First-principles data

formula	space group	system	method	average volume per atom [Å^3/atom]
Au1−xRhx (x = 0.508)	Fm-3m	random solid solution	r²SCAN	15.6
Ag1.267Cu0.733ZnSnS4	I-42m	random alloy	r²SCAN	21.7
Sb2S1.5Se1.5	Pnma	random solid solution	r²SCAN+rVV10	26.4
(SixGe1−x)2ON2 (x = 0.75)	Cmc21	random solid solution	r²SCAN	12.3